Computed values

| crystal | space group | case | theory | remark | result |
|---|---|---|---|---|---|
| B2 PdAl | Pm-3m, #221 | Pb_Al, substitution level 1/16 | DFT (PBEsol) | - | density of electronic states g(E) within roughly 0.4 eV on either side of the Fermi level 0.341 states/eV per atom |
| Sc2Zn2Si | C2/m, #12 | - | DFT-LDA | - | density of electronic states g(E) within roughly 0.4 eV on either side of the Fermi level 0.629 states/eV per atom |
| Ta3ZnC2 | P63/mmc, #194 | Zr_Ta (6-fold site), substitution level 1/24 | HSE12 | - | density of electronic states g(E) within roughly 0.4 eV on either side of the Fermi level 0.271 states/eV per atom |
| CaAg2 | C2/c, #15 | - | DFT (PBEsol) | - | density of electronic states g(E) within roughly 0.4 eV on either side of the Fermi level 0.392 states/eV per atom |
| Ba5Ga5Sn | P-6m2, #187 | Hf_Ba (14-fold site), substitution level 1/15 | DFT-LDA | - | density of electronic states g(E) within roughly 0.4 eV on either side of the Fermi level 0.443 states/eV per atom |
| LaPd2GeSb | Cmme | Pb substituting for Ge, 1 in 6 | TM | - | density of electronic states g(E) within roughly 0.4 eV on either side of the Fermi level 0.445 states/eV per atom |
| LaMn2BSi2 | P4/mmm | Al substituting for Si, 1 in 8 | DFT (PBEsol) | - | density of electronic states g(E) within roughly 0.4 eV on either side of the Fermi level 0.592 states/eV per atom; spin polarisation in the vicinity of the Fermi level -18.08 %; total spin moment per cell 4.718 Bohr magnetons; maximum local spin moment 0.653 Bohr magnetons |
| Zr4GaPN2 | P-6m2, #187 | neutral V_P, supercell of 32 atoms | DFT-LDA | - | density of electronic states g(E) within roughly 0.4 eV on either side of the Fermi level 0.363 states/eV per atom |
| La3Ir | Pnma, #62 | - | HSE06 hybrid DFT | - | density of electronic states g(E) within roughly 0.4 eV on either side of the Fermi level 0.948 states/eV per atom |
| Au6Si | P4/mmm | - | AM05 | - | density of electronic states g(E) within roughly 0.4 eV on either side of the Fermi level 0.322 states/eV per atom |
| rutile ruthenium oxide | - | Zr_Ru, x_Zr = 12.5% | rev-vdW-DF2 | - | density of electronic states g(E) within roughly 0.4 eV on either side of the Fermi level 0.637 states/eV per atom |
| TiTa6Nb2 | P-3m1, #164 | Mo_Nb, substitution level 1/8 | DFT (PBEsol) | - | density of electronic states g(E) within roughly 0.4 eV on either side of the Fermi level 1.343 states/eV per atom |
| Y8PtSe3S4 | R-3m, #166 | - | r2SCAN meta-GGA | - | density of electronic states g(E) within roughly 0.4 eV on either side of the Fermi level 0.459 states/eV per atom |
| ordered Hf0.5Ti0.5Ir2Zn | I-4m2, #119 | - | DFT (PBEsol) | - | density of electronic states g(E) within roughly 0.4 eV on either side of the Fermi level 0.369 states/eV per atom |
| NbRu2Zn | Immm, #71 | - | r2SCAN+SOC | - | density of electronic states g(E) within roughly 0.4 eV on either side of the Fermi level 0.783 states/eV per atom |
| Au9AgIn2 | P4/mmm, #123 | Ni_Au (site 2 of 4), substitution level 1/18 | DFT (PBEsol) | - | density of electronic states g(E) within roughly 0.4 eV on either side of the Fermi level 0.346 states/eV per atom |
| Ta4Al2CN | P-3m1, #164 | S_N, substitution level 1/4 | DFT-LDA | - | density of electronic states g(E) within roughly 0.4 eV on either side of the Fermi level 0.373 states/eV per atom |
| Ta2WTiC4 | Cmmm, #65 | neutral Ta_W, supercell of 32 atoms | DFT (PBEsol) | - | density of electronic states g(E) within roughly 0.4 eV on either side of the Fermi level 0.323 states/eV per atom |
| SnSi4C | Cm | neutral C vacancy (next to 4 Si), 36-atom cell | DFT (PBEsol) | - | density of electronic states g(E) within roughly 0.4 eV on either side of the Fermi level 0.211 states/eV per atom |
| MoPd12 | Im-3, #204 | - | r2SCAN+SOC | - | density of electronic states g(E) within roughly 0.4 eV on either side of the Fermi level 1.104 states/eV per atom |
| TiCoGe | Pnma, #62 | - | HSE06 hybrid DFT | - | density of electronic states g(E) within roughly 0.4 eV on either side of the Fermi level 0.458 states/eV per atom |
| V6Ga2C | I4/mmm, #139 | - | HSE06 hybrid DFT | doubtful: the average over energy may be far from the value at the Fermi level itself, and can even change the other way | density of electronic states g(E) within roughly 0.4 eV on either side of the Fermi level 0.520 states/eV per atom |
| CaRh2GaSi | I4mm, #107 | As_Si, substitution level 1/5 | r2SCAN meta-GGA | - | density of electronic states g(E) within roughly 0.4 eV on either side of the Fermi level 0.367 states/eV per atom |
| Ta2Nb3C2N3 | P3m1, #156 | P_C (next to 6 Ta), substitution level 1/8 | r2SCAN meta-GGA | - | density of electronic states g(E) within roughly 0.4 eV on either side of the Fermi level 0.426 states/eV per atom |
| TiTa3Co8 | P-4m2 | - | DFT (PBEsol) | - | density of electronic states g(E) within roughly 0.4 eV on either side of the Fermi level 1.398 states/eV per atom; spin polarisation in the vicinity of the Fermi level -11.26 %; maximum local spin moment 0.348 Bohr magnetons |
| YbSi3 | I4/mmm, #139 | neutral H_i, supercell of 64 atoms | HSE06 hybrid DFT | - | density of electronic states g(E) within roughly 0.4 eV on either side of the Fermi level 0.297 states/eV per atom |
| HfCoSi | Pnma, #62 | Nb_Hf, substitution level 1/8 | r2SCAN meta-GGA | - | density of electronic states g(E) within roughly 0.4 eV on either side of the Fermi level 0.621 states/eV per atom |
| alpha-tantalum hemicarbide | P-3m1, #164 | S_C, substitution level 1/9 | DFT (PBEsol) | - | density of electronic states g(E) within roughly 0.4 eV on either side of the Fermi level 0.336 states/eV per atom |
| marcasite-type ruthenium dinitride | - | W_Ru, substitution level 1/8 | optPBE-vdW | - | density of electronic states g(E) within roughly 0.4 eV on either side of the Fermi level 0.416 states/eV per atom |
| NaBa3Ta2O9 | P-3m1, #164 | - | rMS-RPBEl | - | density of electronic states g(E) within roughly 0.4 eV on either side of the Fermi level 0.645 states/eV per atom |
| Cu5Sn | F-43m, #216 | Cd_Sn, substitution level 1/4 | vdW-DF3-opt2 | - | density of electronic states g(E) within roughly 0.4 eV on either side of the Fermi level 0.376 states/eV per atom |
| Mg2Zr4CN | P-3m1, #164 | neutral V_N, supercell of 32 atoms | r2SCAN meta-GGA | - | density of electronic states g(E) within roughly 0.4 eV on either side of the Fermi level 0.633 states/eV per atom |